| Compound | Symmetry | System | Theory | Remark | Result |
|---|---|---|---|---|---|
| isolated Ge⁰–Pb⁰ atom pair | - | lowest electronic state found, unrestricted calculation | scalar-relativistic r2SCAN | - | spin-squared expectation value ⟨S²⟩ at 2.4 Å 2.01 |
| a Ga vacancy with added 3 H near the interface of amorphous Al2O3 on amorphous InGa3Zn2O8 | - | 2.2 Å into the amorphous InGa3Zn2O8 from interface 1 | HISS | one site in one model; includes a wider rearrangement of the stack; not checked against measurements | binding energy of 3 H relative to free atoms (positive = bound), in charge state +2 before and after 14.24 eV; binding energy of 3 H relative to free atoms (positive = bound), in charge state +1 before and after 13.28 eV; binding energy of 3 H relative to free atoms (positive = bound), in charge state 0 before and after 13.62 eV; binding energy of 3 H relative to free atoms (positive = bound), with the Fermi level at the valence band maximum of amorphous InGa₃Zn₂O₈ 15.65 eV; energy released on binding 3 free H atoms, for EF at mid-gap of amorphous InGa₃Zn₂O₈ 13.62 eV |
| 2H-tungsten disulfide | #194 | defect pair of C replacing S and a H interstitial defect (C(S)–Hᵢ), 2H polytype, at the measured lattice, charge -1, C3v symmetry, atom: the defect's H, with 1 C as neighbours | r2SCAN | - | on-site force constant along the stiffest axis (all other atoms fixed) 33.0 eV/Å²; on-site force constant along the intermediate principal axis (all other atoms fixed) 2.67 eV/Å²; minimum principal value of the onsite force-constant tensor Φii (all other atoms clamped) 2.63 eV/Å²; harmonic ZPE(H) − ZPE(D) 83 meV |
| a-Si₂N₂O with NH₂, OH and NH surface densities of 1.7, 3.4 and 3.4 nm⁻² | - | MoCl5 adsorbed, 1.18 nm² periodic slab model | HSE06-D3(BJ)//r2SCAN+rVV10 | not checked against measurements; includes a surface proton's move; one patch of a glass that a learned potential made; the slab has a lower form | adsorption energy for molecular (undissociated) adsorption, negative if favorable -1.68 eV |